Simulation summary

PBEsol gives MgAl2Se4 [P-42m] (remark: doubtful) a direction-averaged hole mass mh (harmonic mean) of 0.847 m_e.
r2SCAN+D4 gives Li2O4Rb2Th [C2/m, No. 12] (remark: doubtful) a direction-averaged hole mass mh (harmonic mean) of 3.272 m_e.
WC predicts that GaLuSe2 [R-3m, No. 166] has a direction-averaged hole mass mh (harmonic mean) of 0.192 m_e, a Voigt–Reuss–Hill shear modulus of 30.05 GPa, an E_VRH of 73.63 GPa, a C11 of 85.24 GPa and a C12 of 20.93 GPa.
r2SCAN predicts that CsRbNa2BrCl3 [Cm] (remark: doubtful) has a direction-averaged hole mass mh (harmonic mean) of 1.639 m_e.
MGGAC gives GaPSiS [P3m1] a direction-averaged hole mass mh (harmonic mean) of 0.489 m_e.
SCAN+rVV10 predicts that BiNaO6Zr2 [Imm2, No. 44] has a direction-averaged hole mass mh (harmonic mean) of 1.737 m_e.
PBEsol predicts that Al4AsPSb2 [I-42m, No. 121] has a direction-averaged hole mass mh (harmonic mean) of 0.216 m_e, a Voigt–Reuss–Hill shear modulus of 34.50 GPa, an E_VRH of 87.83 GPa, a C11 of 96.48 GPa, a C12 of 48.54 GPa and a C13 of 48.48 GPa.
vdW-DF3-opt1 gives AgCaISe [R-3m, No. 166] a direction-averaged hole mass mh (harmonic mean) of 0.839 m_e.